Calculated properties

r2SCAN molecular dynamics run on F-modified Al(111) (7.3 F nm⁻² added to the bare surface), recoil ejection of AlF from the surface, COM kick to AlF along the outward normal, E_recoil = 9.413 eV, 3 Al-F bonds to slab, group's Al at depth 1.58 Å from topmost atom, A_cell = 0.83 nm², T = 0 K, one run finished: AlF restoring force (t = 129.48 fs) = 0.13 eV/Å